DFT results

We ran PBE on Na3CrO7 in Cmm2 and found that its calculated minimum direct band gap is 1.09 eV.
We ran r2SCAN on SrBe9O10 in R3 and found that its volume is 8.6 Å^3/atom.
We ran an independent-particle absorption spectrum (r2SCAN+D4, shifted to HSE06's gap) on orthorhombic PtC2O2Cl2 in Cmcm, #63 (gap: HSE06, wavelength: 589, thickness: 500) and found that its calculated absorption onset relative to the band gap is 0.00 eV, its polarization-dependent absorption edge shift is 0.35 eV, its optical absorption coefficient α at 589 nm is 0.00 per μm, its maximum theoretical power conversion efficiency (PCE) of a solar absorber layer 500 nm thick is 0.0 %, its refractive index at 589 nm is 1.83 and its birefringence at a wavelength of 589 nm is 0.256.
We ran r2SCAN+rVV10 on tetragonal Mn4NaAsSe3 in P4mm, #99 and found that its density is 3.91 g cm⁻³, its E_compound − E_competing phases is 79 meV/atom and its cohesive energy is 3.68 eV/atom.
We ran r2SCAN+rVV10 on hexagonal TbHTe in P-6m2, #187 and found that its volume is 19.4 Å^3/atom.
When tetragonal Re4VB3 in I4/mcm, #140 is calculated with r2SCAN, the density is 15.83 g cm⁻³, the E_compound − E_competing phases is 133 meV/atom, the cohesive energy is 6.98 eV/atom and the total DOS at the Fermi energy is 0.54 per eV per atom.
We ran r2SCAN on trigonal IrMnCdO6 in P-31c, #163 and found that its ΔEf is -1.28 eV/atom.
We ran r2SCAN on monoclinic CoSc2Si2 in C2/m, #12 and found that its density is 4.24 g cm⁻³, its E_compound − E_competing phases is 2 meV/atom and its cohesive energy is 5.24 eV/atom.
We ran r2SCAN+rVV10 on orthorhombic K2O2 in Cmce, #64 and found that its modulus of rigidity (G) is 16 GPa and its Young modulus is 43 GPa.
When AgCd2InSe4 in P-42c is calculated with HSE06, the calculated minimum direct band gap is 1.11 eV.
When rhombohedral Ir3Na5O12 in R-3, #148 is calculated with r2SCAN, the net magnetic moment μ is 0.10 Bohr magnetons per atom.
When orthorhombic ClF3 in Imm2, #44 is calculated with diffusion Monte Carlo on cohesion (with LDA's fixed nodes), the E_coh (DMC) is 1.42 eV/atom.
We ran HSEsol on CsBeAuS2 in Fmmm and found that its calculated minimum direct band gap is 2.34 eV, its calculated E_gap with SO coupling is 1.89 eV, its density is 5.55 g cm⁻³ and its E_compound − E_competing phases is 30 meV/atom.
When defect chalcopyrite Ga2CdTe4 in I-4, #82 is calculated with r2SCAN, the ΔEf is -0.47 eV/atom.
When rhombohedral FeMnBiSrO6 in R3, #146 is calculated with r2SCAN+U, the density is 7.15 g cm⁻³ and the E_compound − E_competing phases is 8 meV/atom.
When cubic IrTeI in F-43m, #216 is calculated with rev-vdW-DF2, the net magnetic moment μ is 0.00 Bohr magnetons per atom.